DFT results

| Formula | Space group | Theory | Result | experiment |
|---|---|---|---|---|
| rhombohedral Hf$_3$Ge$_3$N$_8$ | R3, no. 146 | PBE0@PBE | computed energy gap 3.14 eV | - |
| cubic perovskite AlLaO$_3$ | - | DFT-PBE | static dielectric constant ε$_0$ 41.3 | AlLaO3 (rhombohedral perovskite, R-3c): static permittivity = 24 (approximate value) |